Computed values

With LDA, we obtain for Ga4Ti2Ca (space group I4/mmm) an enthalpy of formation of -0.5 eV/atom.

With HSE06, we obtain for NiCuMg2Ge2 (space group Ibam) (remark: doubtful: it includes the strain energy of another functional's geometry) an enthalpy of formation of -0.3 eV/atom.

With r²SCAN, we obtain for In3RhIr2Mg3 (space group P-62m) an enthalpy of formation of -0.4 eV/atom.

Calculations on Pt2BaAs (space group I-42d) with PET-OMAD-S (machine-learned potential) yield an enthalpy of formation of -0.7 eV/atom.

Calculations on Nb2CuAl3 (space group P63/mmc) with LDA (remark: doubtful: it includes the strain energy of another functional's geometry) yield an enthalpy of formation of -0.4 eV/atom.

With mBEEF, we obtain for RbGaBr6 (space group P1) (remark: doubtful: it includes the strain energy of another functional's geometry) an enthalpy of formation of -1.1 eV/atom.

Calculations on SnNa2Cl4 (space group Cmmm) with HSE06 yield an enthalpy of formation of -1.5 eV/atom.

Calculations on Ba2CaRuFe2O9 (space group P-3m1) with HSE06 (remark: doubtful: it includes the strain energy of another functional's geometry) yield an enthalpy of formation of -2.0 eV/atom.

With PBEsol, we obtain for ZnCaSrS3 (space group Cmcm) an enthalpy of formation of -1.7 eV/atom.

Calculations on Mn2Fe2PdPt5Ni6 (space group Fmm2) with PBEsol yield an enthalpy of formation of -0.2 eV/atom.

With PBEsol, we obtain for Ni2La3Si3 (space group Cmcm) an enthalpy of formation of -0.7 eV/atom.

Calculations on SnPd4Y2 (space group R-3m) with PET-OMat-S (machine-learned potential) yield an enthalpy of formation of -0.8 eV/atom.

With PBEsol, we obtain for CuBaPS4 (space group I-4) an enthalpy of formation of -0.9 eV/atom.

Calculations on Pb4S3Se (space group Pmmn) with MS0 (remark: doubtful: it includes the strain energy of another functional's geometry) yield an enthalpy of formation of -0.5 eV/atom.

Calculations on Pb2SnSr3Ba3Ge3 (space group C2) with TM (remark: doubtful: it includes the strain energy of another functional's geometry) yield an enthalpy of formation of -0.6 eV/atom.

With N12, we obtain for RhLiSe2 (space group P-3m1) an enthalpy of formation of -0.7 eV/atom.